ordered Sn0.5Ge2Si0.5N4 (space group Pm), uniaxial strain ∥ [100]: -2.4%; PBE+D3(BJ); mean electron effective mass: 0.27 m_e
LaAgO3 (space group Pm-3m), pressure: 15 GPa; GGA-PBE; volume: 12.7 Å³/atom